MnAg3 (space group Imma) | DFT-r2SCAN | mass density 9.32 g/cm^3 | E_hull (compound itself excluded from the hull) 40 meV/atom | atomisation energy per atom 2.93 eV/atom | density of states at the Fermi level 0.32 per eV per atom
Ti4CN2 (space group Cmmm) | linear response in r²SCAN | λ_e-ph 0.26
WBO4 (space group Amm2) | DFT-HSE06 | theoretical minimum direct energy gap 2.46 eV | theoretical band gap including spin-orbit coupling 1.84 eV
ordered Ta0.5Nb0.5N (20-21) surface (space group P-6m2) | DFT-r2SCAN | γ_surf 3.02 J m⁻²
carbon (space group Fd-3m), temperature: 300, grain: 20 | Boltzmann equation in PET-MAD, on a structure that the potential relaxed and DFT didn't | orientationally averaged κ_ph at T = 300 K from the BTE with MLIP force constants 2166.20 W/(m·K) | phonon thermal conductivity in the direction of highest conductivity at 300 K from Boltzmann transport calculations with an ML potential 2166.20 W/(m·K) | phonon thermal conductivity κ_ph in the direction where it is lowest, from the Boltzmann equation with an ML potential at 300 K 2166.20 W/(m·K) | anisotropy factor κ_lat(max)/κ_lat(min) at T = 300 K from the BTE with MLIP force constants 1.00 | average lattice thermal conductivity without isotope scattering at 300 K from the Boltzmann transport equation with a machine-learned interatomic potential 3035.01 W/(m·K) | average phonon linewidth-to-frequency ratio at 300 K from the Boltzmann transport equation with a machine-learned interatomic potential 0.00 %; vs measured: thermal conductivity 2000 W/(m K) (diamond, type I)
ordered Ge0.5Si0.5As (space group P6_3mc) | r²SCAN+rVV10 | mass density 4.40 g/cm^3 | atomisation energy per atom 3.81 eV/atom
MgInAlS4 (space group Imma), bands: hse06, direction: fastest, kelvin: 300, field: 100, length: 50 | ensemble Monte Carlo (on r²SCAN's valleys corrected by HSE06) | mean electron velocity over the first 50 nm of travel (E = 100 kV/cm) 1.05 10⁷ cm/s | MC-simulated electron mobility μ_n along the applied field 190 cm²/(V s)
Sc6In4S13 (201) surface (space group C2/m) | DFT-r2SCAN | γ_surf 0.27 J m⁻²
cubic cesium potassium antimonide | HSE06 with spin-orbit coupling where it matters, averaged at 300 K | HSE06 mean hole effective mass m_h* 1.04 m_e
NaAlGe5 (space group P1) | r²SCAN+rVV10 | shear modulus 37 GPa | elastic modulus (E) 92 GPa
Bi3FeMo2O12 (space group C2/c) | r²SCAN+U, with HSE06's ε∞ | ω_max(Γ) with LO–TO splitting 909 1/cm
KTlF2 (space group P4/nmm) | DFT-HSE06 | N_v*K* for holes (HSE06) 12.3 | smallest eigenvalue of the HSE06 hole effective mass tensor 0.49 m_e | HSE06 minimum direct VB1–VB2 splitting near the VBM 0.10 eV | assured N_v*K* for holes (HSE06) 12.3 | assured valence-band density of states effective mass at the HSE06 level 3.94 m_e
ordered Hf0.75Ti0.25Pt (110) surface (space group Im-3m) | DFT-r2SCAN | γ_surf 1.38 J m⁻²
zinc germanium nitride (space group Pna2_1) | G0W0 from r²SCAN (with r²SCAN's spin-orbit coupling added) | theoretical direct QP gap (G₀W₀+SOC) 3.19 eV | theoretical G₀W₀+SOC gap difference E_g(direct) − E_g(fundamental) 0.00 eV
CdMn3Sb4O14 (space group P3121) | r²SCAN+U (remark: the magnetic order is undecided) | largest atomic magnetic moment 4.30 Bohr magnetons | magnetic polarization J 0.22 T | lowest energy among non-FM spin configurations, referenced to FM -3 meV per magnetic atom
LuCo2Al3 (space group P6/mmm) | DFT-r2SCAN | atomic volume 15.2 Å³/atom